Simulation summary

| Compound | Case | Functional | Remark | Molecular adsorption energy (negative if bound) [eV] |
|---|---|---|---|---|
| amorphous SiO2 with 4.1 OH per nm² | NH3 adsorbed on a full inhibitor layer of (dimethylamino)trimethylsilane (bound by SiMe3(NMe2) + H* → SiC3H9* + C2H7N; 2.8 per nm²), 1.45 nm² cell | optB88-vdW//r2SCAN+rVV10 | r2SCAN+rVV10 missed its lab check on layers' densities and losses; one patch of a glass that a learned potential made; the slab has a lower form | -0.39 |
| clean Ru(0001) | dicarbonyl(cyclopentadienyl)(ethyl)ruthenium adsorbed on a full inhibitor layer of (dimethylamino)trimethylsilane (bound by SiMe3(NMe2) → SiC5H14N* + ½ H2; 1.9 per nm²), less one molecule per cell,, supercell area of 1.57 nm² | optB88-vdW//r2SCAN+rVV10 | not checked against measurements | -2.82 |